According to r²SCAN, the (110) surface of ScV2O4 in I41/amd, no. 141 has a surface energy of 1.29 J/m2.
At the r²SCAN level, the (131) surface of FeBeB in Cmcm, no. 63 shows a surface energy of 2.49 J/m2.
According to r²SCAN, the (01-15) surface of Sc2TeS in R3m, no. 160 has a surface energy of 0.70 J/m2.
At the r²SCAN level, the (21-34) surface of Ho3ScO6 in R-3, no. 148 shows a surface energy of 1.42 J/m2.
According to r²SCAN+rVV10, the (210) surface of SiSe in Pnma, no. 62 has a surface energy of 0.15 J/m2.
At the r²SCAN level, the (100) surface of MgCo2O4 in Fd-3m (no spin) shows a surface energy of 1.59 J/m2.
According to r²SCAN, the (001) surface of Mn6GeSi in P4/mmm, no. 123 has a surface energy of 1.78 J/m2.
According to r²SCAN+rVV10, the (110) surface of CdIn2GeN4 in I-42m, no. 121 has a surface energy of 1.80 J/m2.
At the r²SCAN level, the (21-31) surface of La2PtGe3 in P6/mmm, no. 191 shows a surface energy of 1.06 J/m2.
According to r²SCAN, the (100) surface of BaSrCu2O4 in P4/mmm, no. 123 has a surface energy of 0.92 J/m2.
According to r²SCAN, the (100) surface of La2B4O9 in P-1 has a surface energy of 0.84 J/m2.
At the r²SCAN level, the (103) surface of Ti2NbZn in P4/mmm, no. 123 shows a surface energy of 1.97 J/m2.
At the r²SCAN level, the (013) surface of Lu4CoGe8 in Pmm2 (no spin) shows a surface energy of 1.13 J/m2.
At the r²SCAN+rVV10 level, the (120) surface of InO(OH) in Pmn21, no. 31 shows a surface energy of 1.24 J/m2.
According to r²SCAN, the (10-10) surface of SrCa2(CO3)3 in P31c, no. 159 has a surface energy of 0.75 J/m2.
According to r²SCAN, the (30-31) surface of D019 Ti3Al has a surface energy of 2.19 J/m2.